Computed values

[r²SCAN] V4WMn [P2/m, no. 10]: electronic density of states N(E_F) with SO coupling = 0.84 per eV per atom, E_coh (SOC) = 4.95 eV per atom
[r²SCAN] SrPt2Al3 [C2/m, no. 12]: electronic density of states N(E_F) with SO coupling = 0.34 per eV per atom
[r²SCAN] Y3CoAl3Sn2 [P-62m, no. 189]: electronic density of states N(E_F) with SO coupling = 0.32 per eV per atom
[r2SCAN+rVV10] ZrTaTe4 [P-3m1, no. 164]: electronic density of states N(E_F) with SO coupling = 0.58 per eV per atom
[r²SCAN] Hf2In3 [Fdd2, no. 43]: electronic density of states N(E_F) with SO coupling = 0.41 per eV per atom
[r²SCAN] TaFe4Sn [F-43m, no. 216]: electronic density of states N(E_F) with SO coupling = 0.26 per eV per atom
[r²SCAN] Mg3Au2 [I4/mmm]: electronic density of states N(E_F) with SO coupling = 0.28 per eV per atom
[r²SCAN] ScPd14Au [P4/mmm]: electronic density of states N(E_F) with SO coupling = 1.24 per eV per atom